Simulation summary

## bare Co(0001), surface Co atom (bonded to H and 9 Co, and to C of the adsorbate; level with the adsorbate-free surface's top heavy atom) beside the adsorbed product of the step NMe2* → MeN=CH2* + H* (earlier: NMe2 is adsorbed alone), coverage 1.19 per nm²
r²SCAN+rVV10 results
remark: the product may have lower forms
bond length Co-H: 1.77 Å
shortest bond length Co-Co: 2.39 Å
longest bond length Co-Co: 2.63 Å
bond length Co-C (to the adsorbate): 2.12 Å